Calculated properties

* Hf6C2O (P-31m): hybrid DFT (HSE06) ΔHf -1.02 eV per atom
* LaYGaGe (Amm2): SCAN calculated E_gap 0.00 eV